Task: estimate the GGA-PBEsol result for WMoO6 [P4/mmm].
Answer: lattice constant a 3.800 Å, lattice constant c 7.598 Å, density 5.689 g/cm³, mean distance to the nearest neighbour 1.898 Å, shortest distance from O to its first shell of neighbours 1.895 Å and longest distance from O to its first shell of neighbours 1.905 Å

Q: What does LDA give for Pb2FeCoO6 [Fm-3m] (at 12 GPa)?
A: The lattice constant a is 7.375 Å, the density is 10.35 g/cm³, the mean distance to the nearest neighbour is 1.995 Å, the shortest distance from O to its first shell of neighbours is 1.842 Å, the longest distance from O to its first shell of neighbours is 1.846 Å and the change in volume is -5.278 %.

Task: estimate the GGA-PBE result for W2Mo5N7 [P-6m2].
Answer: lattice constant a 2.875 Å, lattice constant c 20.06 Å, density 10.93 g/cm³, mean distance to the nearest neighbour 2.179 Å, shortest distance from Mo to its first shell of neighbours 2.182 Å and longest distance from Mo to its first shell of neighbours 2.239 Å

Q: What does GGA-PBE give for Mn4CP2 [P-62m]?
A: The lattice constant a is 9.265 Å and the lattice constant c is 3.073 Å.